Computed values

## HfCu2Ag (Fm-3m)
r2SCAN results
unscreened Drude ħω_p: 5.16 eV
energy of the lowest plasmon mode: 13.01 eV
plasmonic figure of merit −ε′/ε″ at 633 nm: 0.87
solar energy absorption of an opaque layer: 39 %
daylight transmittance of a 10 nm film: 51 %
mean interband ε″ (800–2500 nm): 31

## tetragonal CuMoPd<sub>6</sub> (P4/mmm)
r2SCAN results
unscreened Drude ħω_p: 3.19 eV
smallest principal value of unscreened ħω_p: 2.13 eV
energy of the lowest plasmon mode: 8.37 eV
plasmonic figure of merit −ε′/ε″ at 633 nm: 0.41
solar energy absorption of an opaque layer: 31 %
daylight transmittance of a 10 nm film: 12 %

## rhombohedral Cu<sub>5</sub>Mg (R32)
r2SCAN results
unscreened Drude ħω_p: 7.62 eV
smallest principal value of unscreened ħω_p: 7.39 eV
energy of the lowest plasmon mode: 12.57 eV
plasmonic figure of merit −ε′/ε″ at 633 nm: 1.6
solar energy absorption of an opaque layer: 21 %
daylight transmittance of a 10 nm film: 35 %

## monoclinic Pd<sub>8</sub>SbTi<sub>2</sub> (C2/m)
r2SCAN results
unscreened Drude ħω_p: 3.13 eV
smallest principal value of unscreened ħω_p: 2.52 eV
solar energy absorption of an opaque layer: 39 %
daylight transmittance of a 10 nm film: 18 %
hyperbolic bandwidth: 0.00 eV
mean interband ε″ (800–2500 nm): 49